Crystal	Symmetry	Case	Method	Remark	Result
trigonal HfMo5CN5	P3m1	(11-20)-plane biaxial strain: -3%	GGA-PBE	-	density of states within about 0.4 eV of the Fermi level 0.399 states/eV per atom
orthorhombic RhPtO4	Pmmm	+2.4% biaxial (001) strain at constant perpendicular cell length	GGA-PBE	-	density of states within about 0.4 eV of the Fermi level 0.644 states/eV per atom; energy relative to the unstrained cell 20.80 meV/atom; mean in-plane stress, positive in tension 12.19 GPa
tetragonal RuCuAl4	P4/nmm	(001)-plane biaxial strain: -1%	GGA-PBE	-	density of states within about 0.4 eV of the Fermi level 0.426 states/eV per atom; energy relative to the unstrained cell 1.766 meV/atom; mean in-plane stress, positive in tension -1.417 GPa
monoclinic VNb2TaO8	Pm	-	WC	-	density of states within about 0.4 eV of the Fermi level 0.478 states/eV per atom; spin polarisation near the Fermi level 33.63 %; largest spin moment on one atom 1.764 μB
Nb8C5	R-3m	-	rev-vdW-DF2	-	density of states within about 0.4 eV of the Fermi level 0.483 states/eV per atom
trigonal Pb2Si6CGe7	P3m1	at 1 gigapascals	GGA-PBEsol	-	density of states within about 0.4 eV of the Fermi level 0.210 states/eV per atom
orthorhombic MnFePt2	Pmmm	+1.6% uniaxial strain parallel to [010]	GGA-PBE	-	density of states within about 0.4 eV of the Fermi level 0.645 states/eV per atom; largest spin moment on one atom 3.578 μB; energy relative to the unstrained cell 1.842 meV/atom; uniaxial stress, positive in tension 2.714 GPa
hexagonal NbWMo2Se8	P-6m2	+0.75% uniaxial strain parallel to [1-100]	LDA	-	density of states within about 0.4 eV of the Fermi level 0.230 states/eV per atom
monoclinic RuCo2NiSi8	C2/m	+1% biaxial (010) strain at constant perpendicular cell length	GGA-PBEsol	doubtful: the average over energy may be far from the value at the Fermi level itself, and can even change the other way	density of states within about 0.4 eV of the Fermi level 0.386 states/eV per atom
LaThRu6B4	P6/mmm	-	LDA (VWN)	-	density of states within about 0.4 eV of the Fermi level 0.706 states/eV per atom
trigonal Mo3TaS6Se2	P3m1	-	GFN1-xTB (tight binding)	-	density of states within about 0.4 eV of the Fermi level 0.238 states/eV per atom
monoclinic ZrTaSi4	P2	-	LAK	-	density of states within about 0.4 eV of the Fermi level 0.228 states/eV per atom
tetragonal VO2	I4_1/amd	-	GGA-PBEsol	-	density of states within about 0.4 eV of the Fermi level 0.637 states/eV per atom; spin polarisation near the Fermi level 93.92 %; largest spin moment on one atom 1.064 μB
HfTiCu2Ge2	Cmmm	-	GGA-PBE	-	density of states within about 0.4 eV of the Fermi level 0.379 states/eV per atom; energy relative to the I4mm order 0.355 meV/atom
monoclinic HfVO4	P2_1	-	GGA-PBEsol	-	density of states within about 0.4 eV of the Fermi level 0.413 states/eV per atom; spin polarisation near the Fermi level 97.04 %; largest spin moment on one atom 0.779 μB
PtNi6	C2/m	no spin	AM05	doubtful	density of states within about 0.4 eV of the Fermi level 2.027 states/eV per atom